Simulation summary

GGA-PBEsol gives Zn2InScO5 in P6_3/mmc, hexagonal a hole mass (harmonic mean over directions) of 1.028 m_e.
GGA-PBE predicts that matlockite (PbFCl) in P4/nmm, tetragonal ((001) plane strained biaxially by +3%) has a strain normal to the (001) plane of -3.973 %.